Computed values

MgRh2In (P4/mmm)
functional: DFT-PBEsol
average DOS within approximately ±0.2 eV of the Fermi level: 0.350 states/eV per atom
average v_F: 6.391 10⁵ m/s
G_VRH: 79.53 GPa
isotropic Young's modulus in the Voigt–Reuss–Hill (VRH) scheme: 203.9 GPa
elastic stiffness constant C11: 272.6 GPa
elastic stiffness constant C12: 73.88 GPa

orthorhombic Sc₃SbSe₂ (Immm, #71), P = 0.5 GPa
functional: r2SCAN+rVV10
average DOS within approximately ±0.2 eV of the Fermi level: 0.512 states/eV per atom